Task: estimate the HSE06 result for orthorhombic TiVO4 [#26].
Answer: largest on-site spin moment 0.833 Bohr magnetons

Q: What does PBEsol give for orthorhombic Ir2Pd2CoNi3Si4 [#42] (+1.5% [010]/[100] shear strain)?
A: The density of states within about 0.4 eV of the Fermi energy is 0.534 states/eV per atom, the strain energy per atom is 0.986 meV/atom and the σ_shear is 1.725 GPa.